Simulation summary

According to GGA-PBEsol, a neutral Bi-on-Ni antisite (12-fold site) in Ni5GaBi [P4/mmm] (28-atom cell) has a DOS near E_F (about ±0.4 eV) of 0.592 states/eV per atom.

At the MS-B86bl level, the neutral H interstitial (H_i) in titanium silicide Ti2Si3 [Fmmm, #69] (30-atom supercell) shows a DOS near E_F (about ±0.4 eV) of 0.344 states/eV per atom.

At the WC level, the (010) face of iridium platinum germanide IrPtGe2 [P21/m, #11] (5.5 Å slab) shows a work function Φ of 4.8 eV.

At the GAM level, a neutral Fe-site vacancy (V_Fe) (6-fold site) in intermetallic FeCo2 [R3m, #160] (24-atom supercell) shows a DOS near E_F (about ±0.4 eV) of 0.958 states/eV per atom, a spin polarization ratio near the Fermi energy of -73.72 %, a total magnetic moment per cell of 47.77 Bohr magnetons and a maximum spin magnetic moment on a single atom of 3.004 Bohr magnetons.

According to r2SCAN+SOC, Zn on the Al site (Zn_Al) in Al2Cu2S3Se [C2, #5] (substitution level 1/8) has a substitutional energy of 1.3 eV.

According to r²SCAN, intermetallic MoPd8 [I4/mmm, #139] has a DOS near E_F (about ±0.4 eV) of 0.886 states/eV per atom.

According to HSE06, the manganese zinc iron oxide MnZnFe4O8 [F-43m, #216] has a DOS near E_F (about ±0.4 eV) of 0.000 states/eV per atom and a maximum spin magnetic moment on a single atom of 4.056 Bohr magnetons.

At the HSE06 level, the (001) face of indium aluminum selenide InAlSe2 [C2/c, #15] (7.4 Å slab) shows an E_vac − E_VBM of 5.4 eV.

According to SCAN+rVV10, the (100) face of intermetallic CaMgIn [Pnma, #62] (7.7 Å slab) (remark: doubtful: it includes the strain energy of another functional's geometry) has a surface energy per unit area of 0.9 J m⁻².

At the SevenNet-l3i5 (machine-learned potential) level, Si on the Al site (Si_Al) in D019 yttrium trialuminide (substitution level 1/18) shows a substitutional energy of -0.3 eV.

At the SG4 level, the (111) face of intermetallic Sr2Ca6Ir [Fm-3m, #225] (19.5 Å slab) shows a work function Φ of 2.7 eV.

According to GGA-PBEsol, the chromium iron germanide CrFe17Ge6 [C2, #5] has a lattice constant a of 9.694 Å, a lattice parameter b of 8.778 Å and a c lattice constant of 6.531 Å.

At the GGA-PBEsol level, Cd on the Bi site (Cd_Bi) in bismuth indate (BiInO3) [Pnma, #62] (substitution level 1/8) (remark: doubtful) shows a total magnetic moment per cell of 0.418 Bohr magnetons and a maximum spin magnetic moment on a single atom of 0.023 Bohr magnetons.

According to r²SCAN, Ta2RuAl3 [P63/mmc] has a volume of 15 Å3/atom.

According to r²SCAN, a (0001) slab of intermetallic TiZn3 (ca. 8 Å thick, outermost zinc exchanged for cadmium) has a net magnetic moment μ of 0.2 μB/atom.

According to r2SCAN+rVV10, a neutral N-site vacancy (V_N) (site 2 of 3) in magnesium manganese gallium nitride Mg2MnGaN4 [Pmn21, #31] (pure-element reservoirs, 32-atom supercell) has a formation energy E_f of 2.2 eV.